{"formula": "Nb4GeSe8", "sg": "F-43m, #216", "case": "(001) slab, thickness t = 10.4 Å", "xc": "r2SCAN", "ionization energy [eV]": 4.8}
{"formula": "ordered Mg0.2Cd0.4Hg0.4Se", "sg": "I-4m2, #119", "case": "(100) slab, thickness t = 8.6 Å", "xc": "rSCAN", "ionization energy [eV]": 5.8}
{"formula": "Ca2NF", "sg": "Fd-3m, #227", "case": "(001) slab, thickness t = 12.3 Å", "xc": "r²SCAN+D3(BJ)", "ionization energy [eV]": 2.9}
{"formula": "BaCuAs", "sg": "I4_1md, #109", "case": "(110) slab, thickness t = 7.8 Å", "xc": "HSE06", "ionization energy [eV]": 3.7}
{"formula": "KHS", "sg": "R3m, #160", "case": "(11-20) slab, thickness t = 9.8 Å", "xc": "HISS", "ionization energy [eV]": 5.9}
{"formula": "Cs2ZrCl4Br2", "sg": "C2/m", "case": "(100) surface, 12.8 Å film", "xc": "HSEsol", "ionization energy [eV]": 7.0}
{"formula": "CuCdAlS3", "sg": "Cm, #8", "case": "(010) slab, thickness t = 3.8 Å", "xc": "vdW-DF2", "ionization energy [eV]": 5.5}
{"formula": "BaAg2SiSe2Te2", "sg": "Fmm2", "case": "(110) surface, 10.9 Å film", "xc": "r2SCAN", "ionization energy [eV]": 5.1}
{"formula": "Pt3PdS8", "sg": "R-3m, #166", "case": "two-dimensional (2D) nanosheet, number of layers: 1", "xc": "HSE06+D3", "ionization energy [eV]": 7.0}
{"formula": "KBiO2", "sg": "C2/c, #15", "case": "(100) slab, thickness t = 12.8 Å", "xc": "PBEsol", "ionization energy [eV]": 5.2}
{"formula": "ordered In0.25Ga0.25Al0.5P", "sg": "I-42m, #121", "case": "(100) slab, thickness t = 8.4 Å", "xc": "PBEsol", "ionization energy [eV]": 5.4}
{"formula": "LiHTe", "sg": "Pmc21", "case": "(110) surface, 3.7 Å film", "xc": "r²SCAN+D4", "ionization energy [eV]": 5.5}
{"formula": "Mg2HfO4", "sg": "C2/m", "case": "(100) surface, 5.3 Å film", "xc": "r2SCAN", "ionization energy [eV]": 6.4}
{"formula": "CrPS4", "sg": "C2/m, #12", "case": "two-dimensional (2D) nanosheet, 2-layer", "xc": "r²SCAN+rVV10", "ionization energy [eV]": 6.1}
{"formula": "Ga4AlN2P3", "sg": "R3m", "case": "(11-20) surface, 3.6 Å film", "xc": "PBEsol", "ionization energy [eV]": 5.8}
{"formula": "HgI2", "sg": "I4_1/amd, #141", "case": "two-dimensional (2D) nanosheet, 2-layer", "xc": "TASK", "ionization energy [eV]": 6.7}